Calculated properties

Formula & Space group & Functional & Result & experimental value \\
\hline
HfVSi2O7 & C2, #5 & r2SCAN+U & electron density-of-states effective mass 0.86 m_e; 300 K effective density of conduction-band states N_C 2e+19 cm⁻³; energy separation to the next conduction band of the same spin 0.50 eV; m*_DOS,h 27 m_e; effective density of states in the valence band at room temperature 3.6e+21 cm⁻³; energy offset ΔE to the next same-spin valence band 0.00 eV & - \\
CoNb2O6 & C2/m, #12 & r2SCAN+U & electron density-of-states effective mass 3.1 m_e; 300 K effective density of conduction-band states N_C 1.4e+20 cm⁻³; energy separation to the next conduction band of the same spin 0.04 eV; valence-band hole effective mass 4.6 m_e; m*_DOS,h 3.7 m_e; effective density of states in the valence band at room temperature 1.8e+20 cm⁻³ & - \\
K3NaAg2As2 & Pm & r2SCAN+rVV10 & electron density-of-states effective mass 0.37 m_e; 300 K effective density of conduction-band states N_C 5.6e+18 cm⁻³; energy separation to the next conduction band 0.29 eV; valence-band hole effective mass 2.0 m_e; m*_DOS,h 1.9 m_e; effective density of states in the valence band at room temperature 6.8e+19 cm⁻³ & - \\
Cd3SiO5 & P4/nmm, #129 & r2SCAN meta-GGA & electron density-of-states effective mass 0.28 m_e; 300 K effective density of conduction-band states N_C 3.7e+18 cm⁻³; energy separation to the next conduction band 3.28 eV; valence-band hole effective mass 1.7 m_e; m*_DOS,h 3.1 m_e; effective density of states in the valence band at room temperature 1.4e+20 cm⁻³ & - \\
ZnS & P3m1, #156 & r2SCAN meta-GGA & electron density-of-states effective mass 0.20 m_e; 300 K effective density of conduction-band states N_C 2.3e+18 cm⁻³; energy separation to the next conduction band 0.00 eV; valence-band hole effective mass 1.4 m_e; m*_DOS,h 1.9 m_e; effective density of states in the valence band at room temperature 6.8e+19 cm⁻³ & ZnS (phase not stated): hole mass 0.57 m_e (weighted average) \\
AlAm3O6 & Cmc21 & r2SCAN meta-GGA & electron density-of-states effective mass 15 m_e; 300 K effective density of conduction-band states N_C 1.4e+21 cm⁻³; energy separation to the next conduction band of the same spin 0.00 eV; ΔE from CBM to opposite-spin CBM 1.74 eV; valence-band hole effective mass 3.5 m_e; m*_DOS,h 2.1 m_e & - \\
Zn5SeS4 & I-4m2, #119 & r2SCAN meta-GGA & electron density-of-states effective mass 0.18 m_e; 300 K effective density of conduction-band states N_C 2e+18 cm⁻³; energy separation to the next conduction band 1.11 eV; valence-band hole effective mass 0.77 m_e; m*_DOS,h 1.8 m_e; effective density of states in the valence band at room temperature 6e+19 cm⁻³ & - \\
RbNaTlBi & R3m, #160 & r2SCAN+rVV10 & electron density-of-states effective mass 1.1 m_e; 300 K effective density of conduction-band states N_C 3e+19 cm⁻³; energy separation to the next conduction band 0.82 eV; valence-band hole effective mass 0.54 m_e; m*_DOS,h 2.0 m_e; effective density of states in the valence band at room temperature 7.1e+19 cm⁻³ & - \\
Na3Al(HPO4)(PO4)(OH) & C2/m, #12 & r2SCAN meta-GGA & electron density-of-states effective mass 0.53 m_e; 300 K effective density of conduction-band states N_C 9.6e+18 cm⁻³; energy separation to the next conduction band 2.18 eV; valence-band hole effective mass 44 m_e; m*_DOS,h 19 m_e; effective density of states in the valence band at room temperature 2.1e+21 cm⁻³ & - \\
RbTlGeS3 & C2/m, #12 & r2SCAN+rVV10 & electron density-of-states effective mass 1.7 m_e; 300 K effective density of conduction-band states N_C 5.4e+19 cm⁻³; energy separation to the next conduction band 0.91 eV; valence-band hole effective mass 1.2 m_e; m*_DOS,h 2.7 m_e; effective density of states in the valence band at room temperature 1.1e+20 cm⁻³ & - \\
PS3F & Pc, #7 & r2SCAN+rVV10 & electron density-of-states effective mass 2.3 m_e; 300 K effective density of conduction-band states N_C 8.8e+19 cm⁻³; energy separation to the next conduction band 0.02 eV; valence-band hole effective mass 1.5 m_e; m*_DOS,h 2.2 m_e; effective density of states in the valence band at room temperature 8.3e+19 cm⁻³ & - \\
K2ScP2S7 & P-1, #2 & r2SCAN+rVV10 & electron density-of-states effective mass 4.0 m_e; 300 K effective density of conduction-band states N_C 2e+20 cm⁻³; energy separation to the next conduction band 0.09 eV; valence-band hole effective mass 4.1 m_e; m*_DOS,h 4.7 m_e; effective density of states in the valence band at room temperature 2.6e+20 cm⁻³ & - \\
Ca5Ge2P6 & Pbam, #55 & r2SCAN meta-GGA & electron density-of-states effective mass 0.21 m_e; 300 K effective density of conduction-band states N_C 2.4e+18 cm⁻³; energy separation to the next conduction band 0.45 eV; valence-band hole effective mass 0.53 m_e; m*_DOS,h 2.2 m_e; effective density of states in the valence band at room temperature 8e+19 cm⁻³ & - \\
MgCr2Ge4O12 & C2, #5 & r2SCAN+U & electron density-of-states effective mass 1.4 m_e; 300 K effective density of conduction-band states N_C 4e+19 cm⁻³; energy separation to the next conduction band of the same spin 0.18 eV; ΔE from CBM to opposite-spin CBM 0.42 eV; valence-band hole effective mass 9.2 m_e; m*_DOS,h 8.1 m_e & - \\
CdThV2O8 & I-4m2, #119 & r2SCAN meta-GGA & electron density-of-states effective mass 1.5 m_e; 300 K effective density of conduction-band states N_C 4.7e+19 cm⁻³; energy separation to the next conduction band 0.10 eV; valence-band hole effective mass 4.9 m_e; m*_DOS,h 7.1 m_e; effective density of states in the valence band at room temperature 4.8e+20 cm⁻³ & - \\
C8H12Br2N5ORe & P-1, #2 & r2SCAN+rVV10 & electron density-of-states effective mass 8.7 m_e; 300 K effective density of conduction-band states N_C 6.4e+20 cm⁻³; energy separation to the next conduction band 0.02 eV; valence-band hole effective mass 17 m_e; m*_DOS,h 9.2 m_e; effective density of states in the valence band at room temperature 7e+20 cm⁻³ & - \\
lepidocrocite (FeO2H) & Cmcm, #63 & r2SCAN+U & electron density-of-states effective mass 6.3 m_e; 300 K effective density of conduction-band states N_C 3.9e+20 cm⁻³; energy separation to the next conduction band of the same spin 0.00 eV; valence-band hole effective mass 2.7 m_e; m*_DOS,h 6.7 m_e; effective density of states in the valence band at room temperature 4.4e+20 cm⁻³ & - \\
C7H3O2N2Cl & P-1, #2 & r2SCAN+rVV10 & electron density-of-states effective mass 14 m_e; 300 K effective density of conduction-band states N_C 1.3e+21 cm⁻³; energy separation to the next conduction band 0.00 eV; valence-band hole effective mass 3.6 m_e; m*_DOS,h 5.1 m_e; effective density of states in the valence band at room temperature 2.9e+20 cm⁻³ & - \\
AgZnGaF6 & P-31c, #163 & r2SCAN meta-GGA & electron density-of-states effective mass 0.50 m_e; 300 K effective density of conduction-band states N_C 8.9e+18 cm⁻³; energy separation to the next conduction band 1.44 eV; valence-band hole effective mass 5.5 m_e; m*_DOS,h 18 m_e; effective density of states in the valence band at room temperature 1.9e+21 cm⁻³ & - \\
Mg3Al7Si4O22 & Amm2, #38 & r2SCAN meta-GGA & electron density-of-states effective mass 5.7 m_e; 300 K effective density of conduction-band states N_C 3.4e+20 cm⁻³; energy separation to the next conduction band of the same spin 0.56 eV; ΔE from CBM to opposite-spin CBM 3.20 eV; m*_DOS,h 13 m_e; effective density of states in the valence band at room temperature 1.2e+21 cm⁻³ & - \\
ZnBeSe2 & Pmn21 & r2SCAN meta-GGA & electron density-of-states effective mass 0.22 m_e; 300 K effective density of conduction-band states N_C 2.5e+18 cm⁻³; energy separation to the next conduction band 0.18 eV; valence-band hole effective mass 0.59 m_e; m*_DOS,h 0.89 m_e; effective density of states in the valence band at room temperature 2.1e+19 cm⁻³ & - \\
Gd6SeO12 & R-3, #148 & r2SCAN meta-GGA & electron density-of-states effective mass 1.0 m_e; 300 K effective density of conduction-band states N_C 2.6e+19 cm⁻³; energy separation to the next conduction band of the same spin 2.09 eV; valence-band hole effective mass 5.4 m_e; m*_DOS,h 14 m_e; effective density of states in the valence band at room temperature 1.3e+21 cm⁻³ & - \\
C4H9N9O5 & P-1, #2 & r2SCAN+rVV10 & electron density-of-states effective mass 16 m_e; 300 K effective density of conduction-band states N_C 1.5e+21 cm⁻³; energy separation to the next conduction band 0.03 eV; valence-band hole effective mass 22 m_e; m*_DOS,h 11 m_e; effective density of states in the valence band at room temperature 9.8e+20 cm⁻³ & - \\
MoTeSe & R3m, #160 & r2SCAN+rVV10 & electron density-of-states effective mass 2.2 m_e; 300 K effective density of conduction-band states N_C 8e+19 cm⁻³; energy separation to the next conduction band 0.72 eV; valence-band hole effective mass 1.1 m_e; m*_DOS,h 1.1 m_e; effective density of states in the valence band at room temperature 3.1e+19 cm⁻³ & - \\
Sr6PN2I3 & C2/m & r2SCAN+rVV10 & electron density-of-states effective mass 1.3 m_e; 300 K effective density of conduction-band states N_C 3.8e+19 cm⁻³; energy separation to the next conduction band 0.31 eV; valence-band hole effective mass 9.3 m_e; m*_DOS,h 12 m_e; effective density of states in the valence band at room temperature 1e+21 cm⁻³ & - \\
KNaLiPS4 & I-4 & r2SCAN meta-GGA & electron density-of-states effective mass 0.85 m_e; 300 K effective density of conduction-band states N_C 2e+19 cm⁻³; energy separation to the next conduction band 1.59 eV; valence-band hole effective mass 2.3 m_e; m*_DOS,h 4.0 m_e; effective density of states in the valence band at room temperature 2e+20 cm⁻³ & - \\
KMnTiS3 & P-1, #2 & r2SCAN meta-GGA & electron density-of-states effective mass 3.0 m_e; 300 K effective density of conduction-band states N_C 1.3e+20 cm⁻³; energy separation to the next conduction band of the same spin 0.12 eV; ΔE from CBM to opposite-spin CBM 0.01 eV; valence-band hole effective mass 6.9 m_e; m*_DOS,h 6.5 m_e & - \\
CsTl2AgCl4 & Cmcm, #63 & r2SCAN+rVV10 & electron density-of-states effective mass 1.5 m_e; 300 K effective density of conduction-band states N_C 4.6e+19 cm⁻³; energy separation to the next conduction band 0.41 eV; valence-band hole effective mass 1.3 m_e; m*_DOS,h 1.8 m_e; effective density of states in the valence band at room temperature 6e+19 cm⁻³ & - \\
EuAl2Se4 & Cccm, #66 & r2SCAN+rVV10 & electron density-of-states effective mass 0.59 m_e; 300 K effective density of conduction-band states N_C 1.1e+19 cm⁻³; energy separation to the next conduction band of the same spin 0.21 eV; ΔE from CBM to opposite-spin CBM 0.26 eV; m*_DOS,h 33 m_e; effective density of states in the valence band at room temperature 4.8e+21 cm⁻³ & - \\
Li3Ba2NbN4 & C2/c & r2SCAN meta-GGA & electron density-of-states effective mass 4.5 m_e; 300 K effective density of conduction-band states N_C 2.4e+20 cm⁻³; energy separation to the next conduction band 0.00 eV; valence-band hole effective mass 2.8 m_e; m*_DOS,h 6.8 m_e; effective density of states in the valence band at room temperature 4.4e+20 cm⁻³ & - \\
La6UO12 & R-3, #148 & r2SCAN meta-GGA & electron density-of-states effective mass 24 m_e; 300 K effective density of conduction-band states N_C 2.9e+21 cm⁻³; energy separation to the next conduction band 0.69 eV; valence-band hole effective mass 5.9 m_e; m*_DOS,h 19 m_e; effective density of states in the valence band at room temperature 2e+21 cm⁻³ & - \\
AgIn5Te4Se4 & P-42m & r2SCAN+rVV10 & electron density-of-states effective mass 0.11 m_e; 300 K effective density of conduction-band states N_C 9.4e+17 cm⁻³; energy separation to the next conduction band 0.89 eV; valence-band hole effective mass 0.89 m_e; m*_DOS,h 3.5 m_e; effective density of states in the valence band at room temperature 1.6e+20 cm⁻³ & - \\